Calculated properties

Within LDA, a (11-20) slab of 2H-Ge (8.0-Å-thick slab passivated with hydrogen) (remark: doubtful: it includes the strain energy of another functional's geometry) is found to have a surface energy γ relative to the bulk crystal and gas-phase H₂ of 0.308 J m⁻².
A (100) slab of ordered Si₀.₅Ge₀.₅ (#51) (5.9-Å-thick slab passivated with hydrogen) was studied in PET-OMat-S (machine-learned potential), where its surface energy γ relative to the bulk crystal and gas-phase H₂ equals 0.152 J m⁻².
A (110) slab of 3C-SiC (12.4-Å-thick slab passivated with hydrogen) was studied in LDA (remark: doubtful: it includes the strain energy of another functional's geometry), where its surface energy γ relative to the bulk crystal and gas-phase H₂ equals -0.227 J m⁻².
A (10-10) slab of hexagonal diamond Si (#194) (6.7-Å-thick slab passivated with hydrogen) was studied in GGA-PBEsol (remark: doubtful: it includes the strain energy of another functional's geometry), where its surface energy γ relative to the bulk crystal and gas-phase H₂ equals 0.172 J m⁻².